Computed values

According to GGA-PBEsol, tetragonal Al2Nb3 in #127 (remark: without LO-TO splitting) has an ω_max(Γ) of 476 cm^-1.
According to GGA-PBEsol, GdBiSO2 in Cm has a magnetization M of 1.40 Bohr magnetons per atom.
According to r²SCAN+D3(BJ)-ATM, neutral V_Zr in a sheet of TiZr3S8 (simulation box of 36 atoms) has an electron affinity (EA) of 5.45 eV.
According to GGA-PBEsol, monoclinic ZnHg3S4 in #8 has a bulk modulus of 64 GPa.
At the r²SCAN-L level, neutral V_B in hexagonal MoTiB4 in #191 (24-atom cell, chemical potentials of the pure elements) shows a formation energy E_f of 0.58 eV.
According to GGA-PBEsol, Ge_Al (next to 6 Al, 4 Ni and 4 Ru) in tetragonal Al3NiRhRu in #99 (1/12 substitution) has a substitution energy of 0.74 eV.
At the r²SCAN+rVV10 level, Ca_Zn (site 2 of 2) in 4H-ZnS (1/16 substitution) shows a substitution energy of -1.51 eV.
According to GGA-PBEsol, tetragonal Pt10Lu2AsP in #139 has a formation energy from the elements of -0.80 eV atom⁻¹.